First-principles data

Al(CH3)3 adsorbed on the (10-11) facet of Ni2Al3 with Al as the terminating layer was studied in detailed balance with unit sticking on optB88-vdW//rev-vdW-DF2 (remark: the same calculation in rev-vdW-DF2 missed its lab check on binding energies; some starts fell apart, so it may be short-lived), where its log10 of the desorption rate constant in s⁻¹ at 200 °C equals 5.7, its log10 of the desorption rate constant in s⁻¹ at 300 °C equals 7.8 and its log10 of the desorption rate constant in s⁻¹ at 400 °C equals 9.2.
Within HSE06 on r2SCAN geometries, an O atom (neighbours Ga at 1.87 Å (which has 4 O), Ga at 1.92 Å (4 O), In at 2.33 Å (6 O), In at 2.34 Å (5 O); 2.58 Å from the defect) at an O vacancy (charge +2; the missing O was bonded to 2 In and 2 Ga; nearest metals Ga at 2.2 Å, Ga at 2.3 Å, In at 2.3 Å, In at 2.4 Å and Ga at 3.6 Å) in amorphous InGaO_x (In/Ga = 3/1) (remark: such values missed their lab check; a learned potential made the glass) is found to have a C_Q(¹⁷O) of 3.52 MHz and an EFG asymmetry parameter η of 0.10.
The Zr_Y–Ca_Y complex in cubic O3Y2 in Ia-3 (most stable configuration of each charge state) was studied in r2SCAN meta-GGA (remark: not checked against measurements), where its V_rel (q = 0) equals -5.3 Å^3, its min. slope of formation energy vs. (001) biaxial tensile strain across orientational variants of the defect, charge 0 equals 43 meV/%, its upper bound over defect orientations of the formation energy change per unit tensile biaxial strain in the (001) plane, defect charge 0 equals 57 meV/%, its strain sensitivity of the defect formation energy under [110] uniaxial tensile stress, signed minimum over orientations (q = 0) equals 3 meV/% and its maximum ∂E_form/∂ε over orientations, uniaxial tension along [110] with lateral relaxation, charge state 0 equals 35 meV/%.
The N_O–N_O complex in rock-salt MgO (charge -1, spin 1/2, about D2h symmetry, nucleus: Mg with 2 N at 2.09 to 2.10 Å and 4 O at 2.11 to 2.16 Å, 2.09 Å from the atom with the most spin, mean of 2 alike) was studied in DD-PBE0 on HSE06 geometries, where its ²⁵Mg nuclear quadrupole coupling constant equals 7.26 MHz and its net spin within the atom's Voronoi cell equals -0.003 electrons.
Within RPBE//rev-vdW-DF2, EtCp adsorbed on Si-terminated NiSi2(111) precovered with 15.6 Si per nm² (1.15 nm² cell) (remark: the same calculation in rev-vdW-DF2 missed its lab check on clean surfaces) is found to have a reaction energy of formation from gaseous CH4 and gaseous H2 of 7.68 eV.
Bi diffusion by exchange with a vacancy in Ni3Si in Pm-3m (Bi substituting for Ni together with an Ni vacancy as the initial state, whose lowest-energy solute-vacancy complex places Bi on an Si site) was studied in r2SCAN meta-GGA, where its net Bader charge of the Bi atom in the transition state equals 0.36 e, its transition-state bismuth magnetic moment equals 0 Bohr magnetons, its relaxation volume at the saddle point equals 14.1 Å^3, its shortest Bi-Ni interatomic distance at the saddle point equals 2.40 Å and its shortest Bi-Si interatomic distance at the saddle point equals 2.74 Å.
Within r2SCAN ΔSCF on r2SCAN+rVV10 geometries, an O atom (in a molecule with no bond to the surface; bonded to C; accepting an H bond from N) of intact adsorbed EtCOOH on (0001) surface of β-Si3N4 with NH2 and NH coverages of 6.0 and 6.0 nm⁻² (adsorption density 0.67 nm⁻²) (remark: not checked against measurements) is found to have an O 1s CLS relative to O bonded to C in gas-phase propanoic acid of -2.38 eV, an initial-state part of the O 1s shift (relative to O bonded to C in gaseous EtCOOH) of -1.14 eV and a final-state (screening) part of the O 1s shift (relative to O bonded to C in gaseous EtCOOH) of -1.24 eV.
Within r2SCAN on PBEsol geometries, chemical (antisite) disorder in Al2Ti in Cmmm (long-range order parameter S = 0.74 (S = 1 fully ordered, S = 0 fully random), ferromagnetic starting moments) (remark: this functional tends to overestimate metals' moments; relaxed without spin) is found to have a site-averaged absolute magnetic moment of 0.02 Bohr magnetons and a highest absolute value of the atom-resolved magnetic moments mi of 0.83 Bohr magnetons.